Simulation summary

NH₄ZnBP₂O₈ in No. 2 / r²SCAN / effective mass of electrons at an angle of 17° to [11̄1̄] 0.55 m0 / effective mass of electrons at an angle of 20° to [11̄1] 0.58 m0 / effective mass of electrons at an angle of 17° to [111̄] 0.63 m0
BaPd4Zn8 in I4/mmm / r²SCAN / hyperbolic bandwidth 0.00 eV / avg. Im ε_inter for λ from 800 to 2500 nm 39